| Crystal | Symmetry | Theory | Result | lab value |
|---|---|---|---|---|
| C40 tungsten silicide | - | r2SCAN | BTE-calculated LTC along the a axis at room temperature using r2SCAN 12.61 W/m-K; b-axis lattice thermal conductivity at room temperature from the Boltzmann transport equation with r2SCAN 12.61 W/m-K; c-axis lattice thermal conductivity at room temperature from the Boltzmann transport equation with r2SCAN 17.89 W/m-K; Λ at κ_cum/κ_L = 0.5 (r2SCAN phonon BTE, 300 K) 72.6 nm; average LTC at room temperature excluding isotope scattering, from r2SCAN Boltzmann transport calculations 14.61 W/m-K; four-phonon scattering fraction for heat-carrying modes at room temperature from the Boltzmann transport equation with r2SCAN 2.0 % | WSi2 (I4/mmm): thermal conductivity = 47.7 W/(m K) (293 K), thermal conductivity = 46.6 W/(m K) (293 K) |
| SrCa3O4 | Pm-3m | r2SCAN | BTE-calculated LTC along the a axis at room temperature using r2SCAN 10.97 W/m-K; b-axis lattice thermal conductivity at room temperature from the Boltzmann transport equation with r2SCAN 10.97 W/m-K; c-axis lattice thermal conductivity at room temperature from the Boltzmann transport equation with r2SCAN 10.97 W/m-K; Λ at κ_cum/κ_L = 0.5 (r2SCAN phonon BTE, 300 K) 71.3 nm; average LTC at room temperature excluding isotope scattering, from r2SCAN Boltzmann transport calculations 11.05 W/m-K; 4ph share of heat-carrying phonon scattering at room temperature in r2SCAN 9.3 % | - |
| Zn2TeSe | P-4m2 | r2SCAN+rVV10 | BTE-calculated LTC along the a axis at room temperature using r2SCAN 13.47 W/m-K; b-axis lattice thermal conductivity at room temperature from the Boltzmann transport equation with r2SCAN 13.47 W/m-K; c-axis lattice thermal conductivity at room temperature from the Boltzmann transport equation with r2SCAN 12.38 W/m-K; Λ at κ_cum/κ_L = 0.5 (r2SCAN phonon BTE, 300 K) 147.9 nm; average LTC at room temperature excluding isotope scattering, from r2SCAN Boltzmann transport calculations 13.61 W/m-K; four-phonon scattering fraction for heat-carrying modes at room temperature from the Boltzmann transport equation with r2SCAN 17.4 % | - |
| CdZn4Te5 | P3m1 | r2SCAN+rVV10 | BTE-calculated LTC along the a axis at room temperature using r2SCAN 6.91 W/m-K; b-axis lattice thermal conductivity at room temperature from the Boltzmann transport equation with r2SCAN 6.91 W/m-K; c-axis lattice thermal conductivity at room temperature from the Boltzmann transport equation with r2SCAN 3.95 W/m-K; Λ at κ_cum/κ_L = 0.5 (r2SCAN phonon BTE, 300 K) 88.2 nm; average LTC at room temperature excluding isotope scattering, from r2SCAN Boltzmann transport calculations 6.09 W/m-K; four-phonon scattering fraction for heat-carrying modes at room temperature from the Boltzmann transport equation with r2SCAN 23.9 % | - |